Simulation summary

At the r²SCAN+rVV10 level, hexafluoroacetylacetone (enol) adsorbed on TiN(111), with a full layer of NH in the places of the next N (coverage 1.08 per nm², intact) (remark: an idealized termination; a bond of the surface opens) shows a shortest bond from adsorbate C to surface Ti of 2.10 Å, a shortest bond from adsorbate O to surface Ti of 1.91 Å and a shortest hydrogen bond (N-H···F, from the surface's H to the acceptor) of 2.20 Å.